Calculated properties

HSE06 on r²SCAN geometries run on amorphous InGaZnO₄ with a low mass density of 5.53 g cm⁻³, In atom (neighbours O at 2.05, 2.18, 2.20 and 2.31 Å; nearest metal Zn at 3.04 Å; 1.93 Å from the defect) with the most spin in its sphere at an O vacancy with one H 2.4 Å away (charge 0; as H on metal; the missing O was bonded to 2 In and 1 Zn; the metals nearest to the vacant site are In at 1.9 Å, In at 2.3 Å, Zn at 2.4 Å, In at 3.2 Å and Zn at 3.3 Å) (remark: a learned potential made the glass; this form is never the stable one in HSE06) finished: site-projected s spin magnetisation (PAW sphere) = 0.173 electrons, n_p↑ − n_p↓ within the atomic PAW sphere = 0.098 electrons, net spin of d character in the atom's projector augmented-wave sphere = 0.006 electrons
r2SCAN run on In-Ga-Zn oxide (amorphous, 5:1:6 metal atomic ratio), H atom (neighbours Zn at 1.86 Å (which has 3 O), In at 2.02 Å (5 O), In at 2.02 Å (2 O); nearest O at 2.70 and 2.71 Å) at an O vacancy holding one H (charge 0; as H on metal; the missing O was bonded to 2 In and 2 Zn; nearest metals In at 1.6 Å, In at 2.1 Å, Zn at 2.3 Å, Zn at 3.1 Å and Zn at 3.5 Å) (remark: a learned potential made the glass; it may ionize in a larger cell; this form is never the stable one in HSE06) finished: site-projected s spin magnetisation (PAW sphere) = 0.034 electrons
r2SCAN run on amorphous In-Ga oxide (In:Ga = 1:2), In atom (neighbours O at 2.09, 2.10, 2.14, 2.26 and 2.35 Å; nearest metal Ga at 3.08 Å; 2.47 Å from the defect) at an O vacancy holding one H (charge 0; as H on metal; the missing O was bonded to 1 In and 2 Ga; nearest metals Ga at 1.8 Å, Ga at 1.9 Å, In at 2.5 Å, In at 3.3 Å and Ga at 3.4 Å) (remark: a learned potential made the glass; this form is never the stable one in HSE06) finished: site-projected s spin magnetisation (PAW sphere) = 0.022 electrons, n_p↑ − n_p↓ within the atomic PAW sphere = 0.029 electrons, net spin of d character in the atom's projector augmented-wave sphere = 0.010 electrons
LAK on r²SCAN geometries run on non-crystalline In-Ga oxide of metal composition In:Ga = 1:5, Ga atom (neighbours O at 1.87, 1.89 and 1.94 Å; nearest metal Ga at 3.00 Å; 1.69 Å from the defect) with the most spin in its sphere at an O vacancy with one H 2.1 Å away (charge 0; as H on metal; the missing O was bonded to 3 Ga; the metals nearest to the vacant site are Ga at 1.7 Å, Ga at 2.2 Å, Ga at 2.4 Å, Ga at 3.2 Å and Ga at 3.4 Å) (remark: a learned potential made the glass; this form is never the stable one in HSE06) finished: site-projected s spin magnetisation (PAW sphere) = 0.201 electrons, n_p↑ − n_p↓ within the atomic PAW sphere = 0.127 electrons, net spin of d character in the atom's projector augmented-wave sphere = -0.001 electrons